Simulation summary

Cs₂Hg₂Br₂ICl₃ in Pm, #6 was studied in r2SCAN (remark: doubtful: the cell and its end members may not have kept one structure), where its energy of mixing from CsHgBrI2 and CsHgBrCl2 in the P21/m structure equals 6.738 meV/atom.